Simulation summary

triclinic C20H14O4 in P-1, No. 2 by r2SCAN+rVV10 => density-of-states mass of conduction electrons 7.4 mₑ, effective DOS N_c (T = 300 K) 5e+20 cm⁻³, splitting between the lowest and second-lowest conduction bands 0.01 eV, effective mass of holes 33 mₑ, hole density-of-states effective mass 9.6 mₑ, 300 K effective density of valence-band states N_V 7.4e+20 cm⁻³
Ba8As4Br3Cl in R-3m by r2SCAN+rVV10 => density-of-states mass of conduction electrons 1.0 mₑ, effective DOS N_c (T = 300 K) 2.6e+19 cm⁻³, splitting between the lowest and second-lowest conduction bands 0.00 eV, effective mass of holes 4.1 mₑ, hole density-of-states effective mass 8.7 mₑ, 300 K effective density of valence-band states N_V 6.4e+20 cm⁻³
orthorhombic Ag2Br2SeZn in Cmc21, No. 36 by r2SCAN+rVV10 => density-of-states mass of conduction electrons 0.21 mₑ, effective DOS N_c (T = 300 K) 2.4e+18 cm⁻³, splitting between the lowest and second-lowest conduction bands 1.90 eV, effective mass of holes 1.3 mₑ, hole density-of-states effective mass 1.6 mₑ, 300 K effective density of valence-band states N_V 5.1e+19 cm⁻³
rhombohedral K2O6SnTe in R3, No. 146 by DFT (r2SCAN) => density-of-states mass of conduction electrons 0.49 mₑ, effective DOS N_c (T = 300 K) 8.7e+18 cm⁻³, splitting between the lowest and second-lowest conduction bands 3.04 eV, effective mass of holes 17 mₑ, hole density-of-states effective mass 34 mₑ, 300 K effective density of valence-band states N_V 4.9e+21 cm⁻³
KCaPmBr6 in P-31c by r2SCAN+rVV10 => density-of-states mass of conduction electrons 8.0 mₑ, effective DOS N_c (T = 300 K) 5.7e+20 cm⁻³, splitting between the lowest and second-lowest conduction bands 0.00 eV, effective mass of holes 3.0 mₑ, hole density-of-states effective mass 6.7 mₑ, 300 K effective density of valence-band states N_V 4.4e+20 cm⁻³
triclinic C13H13ClN4O in P-1, No. 2 by r2SCAN+rVV10 => density-of-states mass of conduction electrons 5.2 mₑ, effective DOS N_c (T = 300 K) 2.9e+20 cm⁻³, splitting between the lowest and second-lowest conduction bands 0.03 eV, effective mass of holes 8.1 mₑ, hole density-of-states effective mass 8.8 mₑ, 300 K effective density of valence-band states N_V 6.5e+20 cm⁻³
tetragonal CoMg14MnO16 in P4/mmm, No. 123 by r2SCAN+U => density-of-states mass of conduction electrons 21 mₑ, effective DOS N_c (T = 300 K) 2.3e+21 cm⁻³, splitting between the lowest CB and the next like-spin CB 0.95 eV, effective mass of holes 3.0 mₑ, hole density-of-states effective mass 5.4 mₑ, 300 K effective density of valence-band states N_V 3.1e+20 cm⁻³
MgNiSi2O6 in C2/c by r2SCAN+U => density-of-states mass of conduction electrons 9.5 mₑ, effective DOS N_c (T = 300 K) 7.3e+20 cm⁻³, splitting between the lowest CB and the next like-spin CB 0.00 eV, effective mass of holes 8.4 mₑ, hole density-of-states effective mass 12 mₑ, 300 K effective density of valence-band states N_V 9.9e+20 cm⁻³
triclinic Bi4Cu3O14V2 in P-1, No. 2 by DFT (r2SCAN) => density-of-states mass of conduction electrons 10 mₑ, effective DOS N_c (T = 300 K) 8e+20 cm⁻³, splitting between the lowest CB and the next like-spin CB 0.00 eV, effective mass of holes 12 mₑ, hole density-of-states effective mass 10 mₑ, 300 K effective density of valence-band states N_V 8.1e+20 cm⁻³
triclinic Cr5O10P2 in P-1, No. 2 by r2SCAN+U => density-of-states mass of conduction electrons 9.7 mₑ, effective DOS N_c (T = 300 K) 7.6e+20 cm⁻³, splitting between the lowest CB and the next like-spin CB 0.23 eV, effective mass of holes 30 mₑ, hole density-of-states effective mass 18 mₑ, 300 K effective density of valence-band states N_V 1.8e+21 cm⁻³
trigonal Ba3Cu2Mg2P4 in P-3m1, No. 164 by DFT (r2SCAN) => density-of-states mass of conduction electrons 2.0 mₑ, effective DOS N_c (T = 300 K) 7.1e+19 cm⁻³, splitting between the lowest and second-lowest conduction bands 0.19 eV, effective mass of holes 0.39 mₑ, hole density-of-states effective mass 1.0 mₑ, 300 K effective density of valence-band states N_V 2.6e+19 cm⁻³
MgAmSi2O6 in C2/c by DFT (r2SCAN) => density-of-states mass of conduction electrons 0.41 mₑ, effective DOS N_c (T = 300 K) 6.5e+18 cm⁻³, splitting between the lowest CB and the next like-spin CB 1.36 eV, hole density-of-states effective mass 30 mₑ, 300 K effective density of valence-band states N_V 4.1e+21 cm⁻³, valence-band separation E_v1 − E_v2 within the VBM spin channel 0.00 eV
monoclinic C5H8O5 in C2, No. 5 by r2SCAN+rVV10 => density-of-states mass of conduction electrons 13 mₑ, effective DOS N_c (T = 300 K) 1.2e+21 cm⁻³, splitting between the lowest and second-lowest conduction bands 0.01 eV, effective mass of holes 6.0 mₑ, hole density-of-states effective mass 4.8 mₑ, 300 K effective density of valence-band states N_V 2.7e+20 cm⁻³
orthorhombic praseodymium metaphosphate in C2221, No. 20 by DFT (r2SCAN) => density-of-states mass of conduction electrons 0.64 mₑ, effective DOS N_c (T = 300 K) 1.3e+19 cm⁻³, splitting between the lowest and second-lowest conduction bands 0.32 eV, effective mass of holes 3.6 mₑ, hole density-of-states effective mass 8.8 mₑ, 300 K effective density of valence-band states N_V 6.6e+20 cm⁻³
triclinic ClMoO4Yb in P-1, No. 2 by DFT (r2SCAN) => density-of-states mass of conduction electrons 17 mₑ, effective DOS N_c (T = 300 K) 1.7e+21 cm⁻³, splitting between the lowest CB and the next like-spin CB 0.00 eV, absolute energy difference between the majority- and minority-spin conduction band edges 2.78 eV, effective mass of holes 2.9 mₑ, hole density-of-states effective mass 7.6 mₑ
rhombohedral HgP2 in R3m, No. 160 by r2SCAN+rVV10 => density-of-states mass of conduction electrons 1.0 mₑ, effective DOS N_c (T = 300 K) 2.6e+19 cm⁻³, splitting between the lowest and second-lowest conduction bands 0.92 eV, effective mass of holes 0.62 mₑ, hole density-of-states effective mass 7.0 mₑ, 300 K effective density of valence-band states N_V 4.7e+20 cm⁻³
triclinic AgFO in P-1, No. 2 by DFT (r2SCAN) => density-of-states mass of conduction electrons 2.6 mₑ, effective DOS N_c (T = 300 K) 1.1e+20 cm⁻³, splitting between the lowest CB and the next like-spin CB 0.39 eV, effective mass of holes 1.4 mₑ, hole density-of-states effective mass 3.5 mₑ, 300 K effective density of valence-band states N_V 1.6e+20 cm⁻³
K2Ca(TeO3)2 in R-3m by DFT (r2SCAN) => density-of-states mass of conduction electrons 7.1 mₑ, effective DOS N_c (T = 300 K) 4.7e+20 cm⁻³, splitting between the lowest and second-lowest conduction bands 0.49 eV, effective mass of holes 5.5 mₑ, hole density-of-states effective mass 12 mₑ, 300 K effective density of valence-band states N_V 1e+21 cm⁻³
triclinic In2Se5Sn in P1, No. 1 by r2SCAN+rVV10 => density-of-states mass of conduction electrons 0.21 mₑ, effective DOS N_c (T = 300 K) 2.3e+18 cm⁻³, splitting between the lowest and second-lowest conduction bands 1.22 eV, effective mass of holes 0.91 mₑ, hole density-of-states effective mass 1.6 mₑ, 300 K effective density of valence-band states N_V 5e+19 cm⁻³
trigonal CdSSeZn in P3m1, No. 156 by DFT (r2SCAN) => density-of-states mass of conduction electrons 0.15 mₑ, effective DOS N_c (T = 300 K) 1.4e+18 cm⁻³, splitting between the lowest and second-lowest conduction bands 1.27 eV, effective mass of holes 1.0 mₑ, hole density-of-states effective mass 1.7 mₑ, 300 K effective density of valence-band states N_V 5.4e+19 cm⁻³
tetragonal Br2Cl4GeRb2 in I4/mmm, No. 139 by r2SCAN+rVV10 => density-of-states mass of conduction electrons 0.45 mₑ, effective DOS N_c (T = 300 K) 7.7e+18 cm⁻³, splitting between the lowest and second-lowest conduction bands 4.30 eV, effective mass of holes 1.6 mₑ, hole density-of-states effective mass 4.1 mₑ, 300 K effective density of valence-band states N_V 2.1e+20 cm⁻³
trigonal Br6GaInU in P-31c, No. 163 by r2SCAN+U => density-of-states mass of conduction electrons 11 mₑ, effective DOS N_c (T = 300 K) 9.7e+20 cm⁻³, splitting between the lowest CB and the next like-spin CB 0.00 eV, absolute energy difference between the majority- and minority-spin conduction band edges 1.02 eV, effective mass of holes 0.86 mₑ, hole density-of-states effective mass 0.56 mₑ
monoclinic C14H6Br2S4 in P21/c, No. 14 by r2SCAN+rVV10 => density-of-states mass of conduction electrons 3.5 mₑ, effective DOS N_c (T = 300 K) 1.7e+20 cm⁻³, splitting between the lowest and second-lowest conduction bands 0.00 eV, effective mass of holes 6.2 mₑ, hole density-of-states effective mass 6.5 mₑ, 300 K effective density of valence-band states N_V 4.2e+20 cm⁻³
NaInO2 in R-3m by DFT (r2SCAN) => density-of-states mass of conduction electrons 0.30 mₑ, effective DOS N_c (T = 300 K) 4.2e+18 cm⁻³, splitting between the lowest and second-lowest conduction bands 3.90 eV, effective mass of holes 3.0 mₑ, hole density-of-states effective mass 11 mₑ, 300 K effective density of valence-band states N_V 8.8e+20 cm⁻³
monoclinic BiCo4O8 in C2/m, No. 12 by r2SCAN+U => density-of-states mass of conduction electrons 5.9 mₑ, effective DOS N_c (T = 300 K) 3.6e+20 cm⁻³, splitting between the lowest CB and the next like-spin CB 0.71 eV, absolute energy difference between the majority- and minority-spin conduction band edges 0.08 eV, effective mass of holes 0.98 mₑ, hole density-of-states effective mass 0.93 mₑ
cubic Br8InNa6 in Fm-3m, No. 225 by r2SCAN+rVV10 => density-of-states mass of conduction electrons 0.92 mₑ, effective DOS N_c (T = 300 K) 2.2e+19 cm⁻³, splitting between the lowest CB and the next like-spin CB 2.60 eV, effective mass of holes 2.1 mₑ, hole density-of-states effective mass 2.7 mₑ, 300 K effective density of valence-band states N_V 1.1e+20 cm⁻³
trigonal F6KMoSn in P3, No. 143 by r2SCAN+U => density-of-states mass of conduction electrons 2.1 mₑ, effective DOS N_c (T = 300 K) 7.8e+19 cm⁻³, splitting between the lowest CB and the next like-spin CB 0.26 eV, effective mass of holes 5.2 mₑ, hole density-of-states effective mass 8.3 mₑ, 300 K effective density of valence-band states N_V 6e+20 cm⁻³
trigonal BrCr3I6Te in P3m1, No. 156 by r2SCAN+U+rVV10 => density-of-states mass of conduction electrons 2.5 mₑ, effective DOS N_c (T = 300 K) 9.9e+19 cm⁻³, splitting between the lowest CB and the next like-spin CB 0.01 eV, absolute energy difference between the majority- and minority-spin conduction band edges 1.74 eV, effective mass of holes 1.5 mₑ, hole density-of-states effective mass 2.9 mₑ
KAl2VO6 in C2/c by DFT (r2SCAN) => density-of-states mass of conduction electrons 8.8 mₑ, effective DOS N_c (T = 300 K) 6.6e+20 cm⁻³, splitting between the lowest and second-lowest conduction bands 0.00 eV, effective mass of holes 13 mₑ, hole density-of-states effective mass 13 mₑ, 300 K effective density of valence-band states N_V 1.2e+21 cm⁻³
orthorhombic ClHORa in Pnma, No. 62 by DFT (r2SCAN) => density-of-states mass of conduction electrons 0.34 mₑ, effective DOS N_c (T = 300 K) 4.9e+18 cm⁻³, splitting between the lowest and second-lowest conduction bands 0.42 eV, effective mass of holes 4.0 mₑ, hole density-of-states effective mass 5.7 mₑ, 300 K effective density of valence-band states N_V 3.5e+20 cm⁻³
tetragonal Ag2Br3Cs3I2 in I4/mmm, No. 139 by r2SCAN+rVV10 => density-of-states mass of conduction electrons 0.68 mₑ, effective DOS N_c (T = 300 K) 1.4e+19 cm⁻³, splitting between the lowest and second-lowest conduction bands 0.53 eV, effective mass of holes 0.58 mₑ, hole density-of-states effective mass 2.2 mₑ, 300 K effective density of valence-band states N_V 7.9e+19 cm⁻³
monoclinic HO8Se2Tl3 in C2/m, No. 12 by DFT (r2SCAN) => density-of-states mass of conduction electrons 3.0 mₑ, effective DOS N_c (T = 300 K) 1.3e+20 cm⁻³, splitting between the lowest and second-lowest conduction bands 0.09 eV, effective mass of holes 2.7 mₑ, hole density-of-states effective mass 8.0 mₑ, 300 K effective density of valence-band states N_V 5.7e+20 cm⁻³